Computed values

- Sc3Cu4Si2 (P-62m), (10-10) surface, 21.9 Å film: WC (remark: doubtful: it includes the strain energy of another functional's geometry) surface energy σ 2.10 J m⁻²
- orthorhombic SrHN (Cmcm), (001) surface, 13.6 Å thick layer: HISS (remark: doubtful: it includes the strain energy of another functional's geometry) surface energy σ 0.34 J m⁻²
- tetragonal Fe₄Pt₄Ni (I4/mmm), (100) surface, 8.1 Å thick layer: HSE06 (remark: doubtful: it includes the strain energy of another functional's geometry) surface energy σ 2.13 J m⁻²
- orthorhombic In₂PSb (Amm2), (110) surface, 9.1 Å thick layer: PBEsol surface energy σ 0.34 J m⁻²
- tetragonal CaY₂Au₃ (P4/mmm), (110) surface, 10.1 Å thick layer: HSE06 (remark: doubtful: it includes the strain energy of another functional's geometry) surface energy σ 0.90 J m⁻²
- tetragonal Y₃AgZn₂ (P4/mmm), (110) surface, 5.0 Å thick layer: r2SCAN surface energy σ 1.17 J m⁻²
- monoclinic La₃NPBi (P2₁/m), (010) surface, 4.3 Å thick layer: r2SCAN surface energy σ 0.76 J m⁻²
- Ir3Cu2 (R-3m), (10-11) surface, 9.2 Å film: MACE-MPA-0 (machine-learned potential) surface energy σ 2.26 J m⁻²